Calculations on the elementary step N$_{2}$H$_{4}$* + F* ⟶ NH$_{2}$NH* + HF* on F-precovered Mo(110) at 7.1 F per nm² (supercell area of 1.12 nm²) with harmonic transition-state theory on optB88-vdW//rev-vdW-DF2 (remark: the same calculation in rev-vdW-DF2 missed its lab check on clean surfaces' barriers; the layer rearranges into a higher form than its reference, and a lower one may exist; an adsorbed state may be short-lived) yield a log10 of the reverse rate constant in s⁻¹ at 300 °C, per site at unit coverages of 10.6. Calculations on an isolated pair of neutral Br and Au atoms (lowest electronic state found, classical scattering by the repulsive part of the potential, Br striking Au at rest, by laboratory energy) with scalar-relativistic r²SCAN (remark: not checked against measurements) yield a nuclear stopping power per unit atomic number density at 141 eV of 284 eV Å², a nuclear stopping power per unit atomic number density at 422 eV of 562 eV Å², a nuclear stopping power per unit atomic number density at 1406 eV of 1080 eV Å² and a nuclear stopping power per unit atomic number density at 4217 eV of 1780 eV Å². Calculations on splitting of chemisorbed Si$_{3}$H$_{8}$ into adsorbed SiH$_{3}$SiHSiH$_{3}$ and a hydrogen adatom on Si-terminated TaSi$_{2}$(10-12) with RPBE//rev-vdW-DF2 (remark: not checked against measurements; an adsorbate has partly split) yield a reaction energy relative to isolated adsorbed species, without coadsorbate interactions of -0.53 eV. Calculations on PdTeI in P4$_{2}$/mmc, no. 131 (structure optimized with r2SCAN) with DFT (PBEsol) (remark: without dispersion, so weakly bound layers or chains may lie too far apart) yield a ballistic-limit conductance per cross-sectional area, current crossing the (001) plane of 0.516 ×10¹⁵ S/m², a ballistic-limit conductance per cross-sectional area, current crossing the (100) plane of 0.0829 ×10¹⁵ S/m², a ballistic-limit conductance per cross-sectional area, current crossing the (110) plane of 0.0844 ×10¹⁵ S/m², a ballistic-limit conductance per cross-sectional area, current crossing the (101) plane of 0.429 ×10¹⁵ S/m² and a ballistic-limit conductance per cross-sectional area, current crossing the (111) plane of 0.377 ×10¹⁵ S/m². With BEEF-vdW on rev-vdW-DF2 geometries, we obtain for an ordered monolayer of the sulfonic acid C10H5F17O3S (R-SO3H → RSO3* + ½ H2, R = 1H,1H,2H,2H-perfluorodecyl) on bare W(110) surface (molecular coverage 3.54 nm⁻², 1 per periodic cell) (remark: this kind of calculation missed its lab check; such changes were mostly too negative) a work function shift relative to the uncoated surface of -1.05 eV. With r²SCAN+rVV10, we obtain for a freestanding (101)-oriented HfO$_{2}$ thin film 8 cation layers thick, cut from the ferroelectric orthorhombic Pca2_1 phase (polar c axis, coverage of 1 NH$_{3}$ per 36 Å² on each face) (remark: the same calculation in HSE06 missed its lab check; it may have no barrier to the lower form; sensitive to the arrangement of H; only metastable; the k-mesh can miss a band edge) a bulk-referenced IP on the positive side of the polarization of 5.44 eV and a bulk-referenced ionization potential of the negatively polarized surface of 7.69 eV. Calculations on a Si-site vacancy complexed with substitutional Ti on the Si site (V$_\text{Si}$–Ti$_\text{Si}$) in 4H-silicon carbide (4H polytype, charge -3, spin 1/2, on the hexagonal site of Si and the quasi-cubic site of Si, about C1 symmetry, nucleus: C with 3 Si at 1.83 Å, with the most spin) with HSE06 hybrid DFT yield a ¹³C hyperfine tensor eigenvalue with the smallest absolute value of 64.8 MHz, a ¹³C hyperfine principal value A$_{2}$ (intermediate in magnitude) of 64.9 MHz, a largest-magnitude principal component of the carbon-13 HFC tensor of 247 MHz and a core spin-polarisation contribution to the ¹³C Fermi contact term of -69.6 MHz. Calculations on a short-circuited SrVO$_{3}$/PbTiO$_{3}$/SrVO$_{3}$ (001) capacitor with a tetragonal P4mm film and SrO-terminated electrodes (17-cation-layer film, TiO$_{2}$ termination, SrVO$_{3}$ (cubic perovskite) strained to the film lattice, abrupt monodomain model) with RPBE on r²SCAN+rVV10 geometries (remark: not checked against measurements; sensitive to spin; carriers spilled into the film in r2SCAN+rVV10, so barriers and fields reflect a pinned band edge, not the interface) yield an internal electric field along the film normal (positive along the polarization) of -3.7 MV/cm. With ωB97M-V//ωB97X-D3(BJ), we obtain for the gas-phase dissociation ZnH(OtBu)⁺ → ZnH + OtBu⁺ (rearranged) (remark: not checked against measurements; unsure, as CCSD(T) disagrees) a dissociation energy D_0 of 0.74 eV. With transition-state theory on r²SCAN+rVV10, we obtain for the reaction Mo(CO)6 → Mo(CO)5* + CO at a full inhibitor layer of pyridine (bound by pyridine → pyridine*; 0.9 per nm²) on OH-terminated amorphous Al$_{2}$O$_{3}$ (7.2 OH nm⁻²) (lateral cell area 1.11 nm², under 10 Pa of gas) (remark: not checked against measurements; one patch of a glass that a learned potential made; the slab has a lower form; with estimated vibrations) a log10 of the net turnover frequency in s⁻¹ at 150 °C, neglecting competing reactions of -3.9, a log10 of the net turnover frequency in s⁻¹ at 250 °C, neglecting competing reactions of -3.2 and a log10 of the net turnover frequency in s⁻¹ at 350 °C, neglecting competing reactions of -2.7. Calculations on the reaction 5 CoSi(s) + Co(acac)2(g) → 3 Co2Si(s) + 2 SiO2(s) + 13/2 C(s) + 7/2 CH4(g) (acac: acetylacetonate) with RPBE//rev-vdW-DF2 (remark: this method missed its lab check, putting depositions too far uphill) yield an electronic contribution to the reaction energy of -9.00 eV, a Gibbs free energy change at 200 °C for gaseous reactants and products each at 1 bar of -10.19 eV, a Gibbs free energy change at 300 °C for gaseous reactants and products each at 1 bar of -10.39 eV and a Gibbs free energy change at 400 °C for gaseous reactants and products each at 1 bar of -10.59 eV. Calculations on HCN* decomposition to CN* + H* on the Si termination of C49-TiSi$_{2}$(021) in the a < c < b cell setting with optB88-vdW//rev-vdW-DF2 (remark: not checked against measurements) yield a reaction energy relative to isolated adsorbed species, without coadsorbate interactions of 0.42 eV.